{"compound": "ordered Hg0.125Zn0.875S0.75Te0.25", "space_group": "P3m1", "system": "neutral vacant sulfur site (site 3 of 6), 48-atom cell, μ_i = μ_i(pure element)", "method": "PET-OMAD-S (machine-learned potential)", "formation energy [eV]": 1.25}
{"compound": "In2AlAs3", "space_group": "I-4m2", "system": "neutral vacant arsenic site (next to 4 In), 30-atom cell, μ_i = μ_i(pure element)", "method": "DFT-PBEsol", "remark": "doubtful", "formation energy [eV]": 2.23}
{"compound": "zinc blende indium(III) arsenide", "system": "neutral vacant indium site, supercell size: 32 atoms, chemical potential limit: In-rich", "method": "PBE+D3", "remark": "doubtful: it includes the strain energy of another functional's geometry", "formation energy [eV]": 3.47}
{"compound": "ordered Mg0.5Zn0.5O", "space_group": "R3m", "system": "neutral oxygen self-interstitial, 28-atom cell, μ_i = μ_i(pure element)", "method": "DFT-PBE", "formation energy [eV]": 1.45}
{"compound": "Li2CuS2", "space_group": "P-4m2", "system": "neutral vacant sulfur site, biaxially strained by -1.5% in the (001) plane (ordered-cell indices), supercell of 30 atoms, chemical potentials of the pure elements", "method": "PBE+D3(BJ)", "remark": "doubtful: it includes the strain energy of another functional's geometry", "formation energy [eV]": 1.42}
{"compound": "laffittite (AgHgAsS3)", "system": "neutral vacant mercury site, 36-atom cell, μ_i = μ_i(pure element)", "method": "PET-OMat-S+D3(BJ) (machine-learned potential)", "formation energy [eV]": 1.50}
{"compound": "ordered AlP0.2As0.6Sb0.2", "space_group": "R3m", "system": "neutral antimony-on-phosphorus antisite, 40-atom cell, μ_i = μ_i(pure element)", "method": "revPBE", "remark": "doubtful: it includes the strain energy of another functional's geometry", "formation energy [eV]": 1.39}
{"compound": "ordered Hf0.25Zr0.25Ti0.5Si2", "space_group": "Amm2", "system": "neutral vacant silicon site (site 4 of 6), 36-atom cell, μ_i = μ_i(pure element)", "method": "DFT-PBEsol", "formation energy [eV]": 1.70}
{"compound": "Zr3Si3N8", "space_group": "R3", "system": "neutral vacant nitrogen site (next to 3 Si), 28-atom cell, μ_i = μ_i(pure element)", "method": "MACE-MPA-0 (machine-learned potential)", "formation energy [eV]": 3.28}
{"compound": "LaRu2Si2", "space_group": "I4/mmm", "system": "neutral vacant ruthenium site, 25-atom cell, μ_i = μ_i(pure element)", "method": "DFT-PBEsol", "formation energy [eV]": 2.63}
{"compound": "SrIrP", "space_group": "P213", "system": "neutral P vacancy, 24-atom cell, from the pure elements", "method": "vdW-DF", "remark": "doubtful: it includes the strain energy of another functional's geometry", "formation energy [eV]": 3.16}
{"compound": "HfZrO4", "space_group": "P-4m2", "system": "neutral Hf interstitial, 24-atom cell, from the pure elements", "method": "PET-OMat-S (machine-learned potential)", "formation energy [eV]": 4.00}